Simulation summary

Mn₂CoNi(110) surface (No. 123), t_film = 8.1 Å / GGA-PBE / WF 4.42 eV